Compound, Space group, System, Method, Remark, Formation enthalpy [eV], measured
ordered In0.5Al0.5P, "P-4m2, No. 115", "neutral phosphorus antisite on the aluminum site, supercell size: 32 atoms, reference: pure elements", SevenNet-0 (machine-learned potential), -, 1.77, -
ordered W0.5Mo0.5S0.25Se1.75, "P3m1, No. 156", "neutral selenium antisite on the tungsten site (next to 6 Se), supercell size: 36 atoms, reference: pure elements", PET-OMat-S+D3(BJ) (machine-learned potential), -, 4.33, -
ordered Sn0.5Ge0.5, "P3m1, No. 156", "neutral tin vacancy (site 2 of 4), Sn-rich environment, 32 atoms per supercell", rev-vdW-DF2, -, 1.70, -
InSc2Y2N5, "R3m, No. 160", "neutral scandium antisite on the yttrium site (site 2 of 2), supercell size: 30 atoms, reference: pure elements", PBEsol, -, -0.34, -
ordered Ta0.5Nb0.5P, "Imm2, No. 44", "neutral phosphorus vacancy (next to 4 Nb and 2 Ta), supercell size: 36 atoms, reference: pure elements", PBE, doubtful, 4.11, -
delafossite CuScO2, "R-3m, No. 166", "neutral lithium interstitial, supercell size: 28 atoms, reference: pure elements", PBEsol, -, 0.41, -
Al5P3As2, R3m, "neutral Al vacancy (site 3 of 5), 30-atom cell, from the pure elements", PBEsol, -, 4.02, -
face-centered cubic Au, -, "neutral single vacancy, supercell size: 27 atoms, reference: pure elements", r2SCAN, doubtful: it includes the strain energy of another functional's geometry, 0.02, Au (Fm-3m): vacancy formation energy 0.98 eV (single vacancy; centre of several quenching determinations)
ordered Na0.5Li0.5AgCl2, "Pmm2, No. 25", "neutral silver antisite on the lithium site, supercell size: 32 atoms, reference: pure elements", r2SCAN, -, 2.73, -
MoW2Si6, "C222, No. 21", "neutral silicon vacancy (next to 3 Mo, 5 Si and 2 W), supercell size: 36 atoms, reference: pure elements", PBE, -, 0.99, -
ordered In0.2Ga0.4Al0.4N, "Cm, No. 8", "neutral gallium vacancy (site 2 of 2), supercell size: 30 atoms, reference: pure elements", PBE, doubtful: it includes the strain energy of another functional's geometry, 6.78, -
ordered Sn0.5Ge0.5O2, "I41md, No. 109", "neutral oxygen vacancy (next to 1 Ge and 2 Sn), supercell size: 36 atoms, reference: pure elements", PBE+D3(BJ), doubtful: it includes the strain energy of another functional's geometry, 3.56, -
MoTiS2Se2, "P3m1, No. 156", "neutral native molybdenum interstitial, supercell size: 24 atoms, reference: pure elements", rVV10, -, 0.33, -
BiSb, "R3m, No. 160", "neutral bismuth vacancy, Bi-rich environment, 32 atoms per supercell", PET-MAD-S 1.6+D3(BJ) (machine-learned potential), -, 1.93, -
Ti3WC2, Ima2, "neutral Ti-on-W antisite, 24-atom cell, from the pure elements", PET-OMat-S (machine-learned potential), -, -0.65, -
AlGaInP3, "Cm, No. 8", "neutral phosphorus vacancy (next to 1 Al, 2 Ga and 1 In), +1.6% biaxial strain in the (100) plane of the ordered structure, 36-atom supercell, referenced to the pure elements", r2SCAN, doubtful: it includes the strain energy of another functional's geometry, 3.68, -
WTi7C4, "R3m, No. 160", "neutral carbon vacancy (next to 5 Ti and 1 W), supercell size: 24 atoms, reference: pure elements", PBEsol, -, 2.80, -
CdBaPF, "P4/nmm, No. 129", "neutral fluorine vacancy, supercell size: 32 atoms, reference: pure elements", SevenNet-0 (machine-learned potential), -, 5.02, -
TaHf3Se7Te, "P3m1, No. 156", "neutral native tantalum interstitial, supercell size: 36 atoms, reference: pure elements", rVV10, -, 1.70, -
Hf3ZrO8, Amm2, "neutral O vacancy (site 5 of 6), 24-atom cell, from the pure elements", PBE, -, 6.14, -
spinel Sn3N4, "Fd-3m, No. 227", "neutral tin vacancy (6-fold site), N-rich environment, 28 atoms per supercell", PBEsol, -, 7.97, -
SnTiSe2Te2, "Pm, No. 6", "neutral selenium vacancy (next to 2 Sn and 1 Ti), supercell size: 24 atoms, reference: pure elements", LDA, doubtful: it includes the strain energy of another functional's geometry, 1.30, -
InTi2C, "P63/mmc, No. 194", "neutral carbon vacancy, supercell size: 32 atoms, reference: pure elements", PBE, -, 3.28, -
ordered PtGe0.375Si0.625, "Pm, No. 6", "neutral platinum vacancy (site 1 of 6), supercell size: 32 atoms, reference: pure elements", PET-OMat-S (machine-learned potential), -, 1.76, -